PET-MAD-S 1.6 (machine-learned potential) run on Mg2Zr5ScRu4 in I4/mmm finished: volume = 19.0 Å³ per atom
WC run on Cs2MgZnAg2S4 in C222 finished: calculated band gap = 2.29 eV
PBEsol run on InGa2As3 in P31m finished: calculated gap between filled and empty levels = 0.000 eV
HSE12s run on MgScCu2 in Fm-3m, cadmium at the magnesium position, 1 of 8 replaced finished: density of states within about 0.4 eV of the Fermi level = 0.546 states/eV per atom
mBEEF run on CuAl2Se3I(010) surface in Cm, 9.7 Å slab finished: electron affinity = 4.18 eV
r2SCAN run on Sn2Te5 in C2/m finished: hole mass (harmonic mean over directions) = 0.126 m_e
PBEsol run on SrAl(10-10) surface in P63/mmc, 7.7 Å slab finished: work function = 2.82 eV
EV93 run on Ag2CuAl2(0001) surface in R-3m, 10.7 Å slab (remark: doubtful) finished: work function = 3.90 eV